## bare, unpassivated (110) NiAl, C atom (bonded to N and 2 C; 3.8 Å above the adsorbate-free surface's top heavy atom) of intact adsorbed benzotriazole, surface coverage 1.08 nm⁻²
r2SCAN on r2SCAN+rVV10 geometries results
ground-state Bader charge of C: 0.27 e
final-state Bader charge of C, including the core-hole charge: -0.81 e
adsorbate Bader electron gain in the core-hole state (overstates charge transfer): 0.88

## amorphous In-Ga oxide (In:Ga = 1:1), O atom (bonded to 1 In and 2 Ga at 1.86 to 2.11 Å), defect-free, quenched sample 4
r2SCAN with semicore states results
remark: such values missed their lab check; a learned potential made the glass
¹⁷O quadrupole coupling C_Q (eQV_zz/h): 5.44 MHz

## surface Ir vacancy on Ir/Si-terminated IrSi(010) (MnP structure), ideal, unreconstructed surface
RPBE + transition-state theory with r2SCAN vibrations results
remark: the same calculation in r2SCAN missed its lab check on pure metals' adatoms; the perfect crystal would probably distort at 0 K; a lower path may exist; this ideal face wouldn't be stable in equilibrium; the crystal distorts easily, so it may depend on the cell
log10 of the defect diffusion coefficient in cm²/s at 300 °C perpendicular to [100]: -22.5

## V_O with added H near the a-Al$_2$O$_3$/a-InGaZnO$_4$ interface, at a depth of 2.0 Å in amorphous Al$_2$O$_3$ from interface 2
DFT-r2SCAN results
remark: one site in one model; the passivant doesn't stay bonded at the defect; this method missed its lab check
relaxed O-H bond length, charge +3: 0.960 Å
harmonic ν(O-H) at charge state +3: 3833 cm⁻¹
anharmonic O-H stretch wavenumber, charge state +3: 3664 cm⁻¹
harmonic O–D stretching frequency, charge state +3: 2790 cm⁻¹
O-D local vibrational mode (LVM) frequency with anharmonic correction, charge state +3: 2700 cm⁻¹